Within r²SCAN, N replacing O (next to 3 In and 1 Zn) in CdZnIn4O8 (space group F-43m) (doped with 12.5% nitrogen) is found to have a net magnetic moment of the simulation cell (spin only) of 1 μB.

Within GGA-PBEsol, As replacing S in a sheet of gallium(II) sulfide (1 out of 18) (remark: doubtful) is found to have a net magnetic moment of the simulation cell (spin only) of 1 μB.

Within GGA-PBE, Se replacing N in aluminum nitride (space group F-43m) (1 out of 27) (remark: doubtful) is found to have a net magnetic moment of the simulation cell (spin only) of 0.391 μB and a largest local spin magnetic moment μ_spin of 0.002 μB.

A neutral Si vacancy defect in Ge2SiN4 (space group P2_1/m) (periodic cell with 28 atoms) was studied in DFT-LDA (remark: doubtful: the moment doesn't fit the electron count, so bands are partly filled on this k-mesh), where its net magnetic moment of the simulation cell (spin only) equals 2.208 μB and its largest local spin magnetic moment μ_spin equals 0.534 μB.

A neutral Mg vacancy defect in wurtzite magnesium oxide (space group P6_3mc) (periodic cell with 48 atoms) was studied in GGA-PBEsol, where its net magnetic moment of the simulation cell (spin only) equals 2 μB and its largest local spin magnetic moment μ_spin equals 0.386 μB.

Within GGA-PBE, a neutral Si vacancy defect (site 2 of 2) in GeSi2N4 (space group Cc) (periodic cell with 28 atoms) is found to have a net magnetic moment of the simulation cell (spin only) of 4 μB and a largest local spin magnetic moment μ_spin of 0.464 μB.

Within LAK, O replacing N (site 4 of 6) in ZnAl6SnN8 (space group Pm) (1 out of 16) is found to have a net magnetic moment of the simulation cell (spin only) of 1 μB and a largest local spin magnetic moment μ_spin of 0.330 μB.

Within DFT-LDA, Cl replacing O in tetragonal scheelite bismuth vanadate (space group I4_1/a) (doped with 6.25% chlorine) is found to have a net magnetic moment of the simulation cell (spin only) of 1 μB and a largest local spin magnetic moment μ_spin of 0.975 μB.

Within GGA-PBEsol, a neutral N vacancy defect (next to 2 Al and 2 B) in GaAl2B3N6 (space group Cm) (periodic cell with 36 atoms) is found to have a net magnetic moment of the simulation cell (spin only) of 0.999 μB and a largest local spin magnetic moment μ_spin of 0.181 μB.

Within GGA-PBE, a neutral As vacancy defect in B2SbAs (space group P-4m2) (periodic cell with 32 atoms) (remark: doubtful) is found to have a net magnetic moment of the simulation cell (spin only) of 0.999 μB.

Within rSCAN, a neutral Te vacancy in MoSeTe (space group P-3m1) (24-atom cell) (remark: doubtful) is found to have a net magnetic moment of the simulation cell (spin only) of 0.109 μB and a largest local spin magnetic moment μ_spin of 0.040 μB.

Neutral interstitial Na in sulfohalite (Na6S2O8FCl) (periodic cell with 36 atoms) was studied in GGA-PBEsol (remark: doubtful), where its net magnetic moment of the simulation cell (spin only) equals 0.222 μB and its largest local spin magnetic moment μ_spin equals 0.004 μB.

Within DFT-LDA, P replacing S (site 3 of 4) in HfSnS4 (space group P3m1) (doped with 2.78% phosphorus) (remark: doubtful: the moment doesn't fit the electron count, so bands are partly filled on this k-mesh) is found to have a net magnetic moment of the simulation cell (spin only) of 0.750 μB and a largest local spin magnetic moment μ_spin of 0.341 μB.

Within GGA-PBEsol, a neutral Hf vacancy defect in BaHfO2S (space group P4mm) (periodic cell with 30 atoms) (remark: doubtful: the moment doesn't fit the electron count, so bands are partly filled on this k-mesh) is found to have a net magnetic moment of the simulation cell (spin only) of 3.698 μB and a largest local spin magnetic moment μ_spin of 0.794 μB.

P replacing O (site 3 of 3) in ordered Ge0.25Sn0.75O2 (space group Immm) (1 out of 16) was studied in PBE+D3, where its net magnetic moment of the simulation cell (spin only) equals 1 μB and its largest local spin magnetic moment μ_spin equals 0.870 μB.

Within GGA-PBE, a neutral Si vacancy defect in beta-silicon nitride (periodic cell with 28 atoms) is found to have a net magnetic moment of the simulation cell (spin only) of 3.986 μB and a largest local spin magnetic moment μ_spin of 0.621 μB.

Within GGA-PBE, Mn substituting for Cu (site 2 of 2) in Cu2GaAlSe4 (space group I-4) (1 in 8) (remark: doubtful: the moment doesn't fit the electron count, so bands are partly filled on this k-mesh) is found to have a net magnetic moment of the simulation cell (spin only) of 4.37 μB and a largest local spin magnetic moment μ_spin of 3.878 μB.

Within WC, C substituting for N (site 5 of 6) in ScInN2 (space group Pmm2) (16.7% C) (remark: doubtful) is found to have a net magnetic moment of the simulation cell (spin only) of 0.209 μB and a largest local spin magnetic moment μ_spin of 0.112 μB.

Within r²SCAN, a neutral Si vacancy (4-fold site) in GeSi5N8 (space group R-3m) (28-atom cell) is found to have a net magnetic moment of the simulation cell (spin only) of 2 μB and a largest local spin magnetic moment μ_spin of 0.514 μB.

Se replacing Br in vacancy-ordered double perovskite cesium hexabromostannate (doped with 16.7% selenium) was studied in PBE+D3(BJ), where its net magnetic moment of the simulation cell (spin only) equals 1 μB and its largest local spin magnetic moment μ_spin equals 0.847 μB.

A neutral Mo-on-Te antisite (next to 3 W) in WMoSe2Te2 (space group P3m1) (24-atom cell) was studied in rev-vdW-DF2, where its net magnetic moment of the simulation cell (spin only) equals 1.996 μB and its largest local spin magnetic moment μ_spin equals 1.160 μB.

A neutral Al vacancy defect (3-fold site) in ScAl3C3 (space group P6_3/mmc) (periodic cell with 42 atoms) was studied in GGA-PBEsol (remark: doubtful: the moment doesn't fit the electron count, so bands are partly filled on this k-mesh), where its net magnetic moment of the simulation cell (spin only) equals 2.16 μB and its largest local spin magnetic moment μ_spin equals 0.282 μB.

A neutral W vacancy defect (site 4 of 4) in ordered WSe0.25Te1.75 (space group P3m1) (periodic cell with 36 atoms) was studied in GGA-PBE (remark: doubtful), where its net magnetic moment of the simulation cell (spin only) equals 0.339 μB and its largest local spin magnetic moment μ_spin equals 0.096 μB.

A neutral Ga vacancy defect in ordered Ga0.5Al0.5P (space group P3m1) (periodic cell with 36 atoms) was studied in r²SCAN (remark: doubtful: the moment doesn't fit the electron count, so bands are partly filled on this k-mesh), where its net magnetic moment of the simulation cell (spin only) equals 1.222 μB and its largest local spin magnetic moment μ_spin equals 0.241 μB.

Within DFT-LDA, Pb substituting for Al in alpha-NaAlO2 (space group R-3m) (under +1.2% of biaxial strain in the (0001) plane (on the ordered crystal's own axes), 1 in 7) is found to have a net magnetic moment of the simulation cell (spin only) of 0.926 μB and a largest local spin magnetic moment μ_spin of 0.438 μB.

A neutral N vacancy (next to 1 Ge and 2 Zr) in Zr3Ge3N8 (space group R3) (28-atom cell) was studied in DFT-LDA, where its net magnetic moment of the simulation cell (spin only) equals 0.991 μB and its largest local spin magnetic moment μ_spin equals 0.400 μB.

N substituting for O (site 3 of 3) in Mg2Zn3O5 (space group Imm2) (10% N) was studied in GGA-PBE (remark: doubtful), where its net magnetic moment of the simulation cell (spin only) equals 1 μB and its largest local spin magnetic moment μ_spin equals 0.489 μB.

N replacing O in ReO3-type tungsten trioxide (1 out of 24) was studied in LAK, where its net magnetic moment of the simulation cell (spin only) equals 1 μB and its largest local spin magnetic moment μ_spin equals 0.568 μB.

Within PBE+D3, I replacing Se (site 2 of 2) in Al4TeSe2S (space group P3m1) (1 out of 8) (remark: doubtful: the moment doesn't fit the electron count, so bands are partly filled on this k-mesh) is found to have a net magnetic moment of the simulation cell (spin only) of 0.778 μB and a largest local spin magnetic moment μ_spin of 0.036 μB.

N replacing O (4-fold site) in ordered Sn0.5Si0.5O2 (space group Cmmm) (doped with 12.5% nitrogen) was studied in mBJ, where its net magnetic moment of the simulation cell (spin only) equals 1 μB and its largest local spin magnetic moment μ_spin equals 0.664 μB.

Within GGA-PBEsol, C replacing N in magnesium germanium nitride (space group R-3m) (1 out of 14) is found to have a net magnetic moment of the simulation cell (spin only) of 1 μB and a largest local spin magnetic moment μ_spin of 0.266 μB.

C replacing N (site 3 of 3) in Al5GaN6 (space group P31m) (doped with 16.7% carbon) was studied in TASK, where its net magnetic moment of the simulation cell (spin only) equals 1 μB and its largest local spin magnetic moment μ_spin equals 0.223 μB.